Simulation summary

PtSi₄TiZr₂ (space group Pm), neutral platinum vacancy defect (VPt), 32-atom cell by optB88-vdW => density of states within about 0.4 eV of the Fermi level 0.513 states/eV per atom
iron monoaluminide (space group Pm-3m), substitutional gold on the iron site (AuFe), 1 in 16 by DFT (PBEsol) => density of states within about 0.4 eV of the Fermi level 1.041 states/eV per atom, spin polarisation near the Fermi level -53.45 %, net spin moment of the cell 8.871 μB, largest spin moment on one atom 0.826 μB
La2RuN3 (space group Immm), neutral N vacancy (next to 2 Ru), 30-atom cell by DFT (PBEsol) => density of states within about 0.4 eV of the Fermi level 0.589 states/eV per atom
ScSe (space group P63/mmc) by DFT (PBEsol) => density of states within about 0.4 eV of the Fermi level 0.472 states/eV per atom
FeNi₂Rh (space group P4/mmm), substitutional copper on the iron site (CuFe), 25% Cu by AM05 => density of states within about 0.4 eV of the Fermi level 1.226 states/eV per atom, spin polarisation near the Fermi level -9.22 %, net spin moment of the cell 14.79 μB, largest spin moment on one atom 2.815 μB
Ag₂AlBa (space group P6₃/mmc), substitutional indium on the silver site (InAg), 1 in 16 by r2SCAN-L => density of states within about 0.4 eV of the Fermi level 0.562 states/eV per atom
Ni₂ScTi (space group P4/mmm), substitutional platinum on the nickel site (PtNi), 6.25% Pt by HISS => density of states within about 0.4 eV of the Fermi level 0.502 states/eV per atom
La₂Rh₃Zn (space group P6₃/mmc) by rev-vdW-DF2 => density of states within about 0.4 eV of the Fermi level 0.605 states/eV per atom
Al₄IrPd₃ (space group R3) by r2SCAN+SOC => density of states within about 0.4 eV of the Fermi level 0.366 states/eV per atom
rhombohedral CuLaO₃, substitutional arsenic on the copper site (AsCu), 1 in 8 by r2SCAN+SOC => density of states within about 0.4 eV of the Fermi level 0.261 states/eV per atom
TiPt2S2Se4 (space group P-3m1), neutral Se vacancy (site 2 of 2), 36-atom cell by HSE06+D3(BJ) => density of states within about 0.4 eV of the Fermi level 0.230 states/eV per atom
Ta8Rh2GaSn (space group P422) by HSE06 hybrid DFT => density of states within about 0.4 eV of the Fermi level 0.687 states/eV per atom
GaIn₂Zr (space group P4/mmm) by r2SCAN+SOC => density of states within about 0.4 eV of the Fermi level 0.407 states/eV per atom
Al₄Cu₃ (space group R-3m), substitutional tin on the aluminum site (SnAl) (next to 6 Al and 6 Cu), 6.25% Sn by DFT (PBEsol) => density of states within about 0.4 eV of the Fermi level 0.319 states/eV per atom
hexagonal Laves phase Ir₂Mg, neutral iridium vacancy defect (VIr) (12-fold site), 36-atom cell by DFT (PBEsol) => density of states within about 0.4 eV of the Fermi level 0.705 states/eV per atom
GaLaPd₄ (space group Cmmm), substitutional lead on the gallium site (PbGa), 1 in 6 by DFT (PBEsol) => density of states within about 0.4 eV of the Fermi level 0.374 states/eV per atom